Crystal, Case, Functional, Remark, d(Mo–Cl) [Å], Smallest r(Mo–Cu) to a substrate atom [Å], d_max(Mo–Cu) to the surface [Å], Δz above the uppermost heavy atom of the adsorbate-free surface [Å]
bare Cu(111) slab, "Mo atom (in Cl2Mo; bonded to 2 Cl, and to 4 Cu of the surface) of the adsorbed product of the step MoCl3* → MoCl2* + Cl* (earlier: MoCl5 dissociates at its bond to Cl, then the fragment gives Cl to the face), θ = 1.14 nm⁻²", r2SCAN+rVV10, the product may have lower forms, 2.36, 2.48, 2.91, 2.0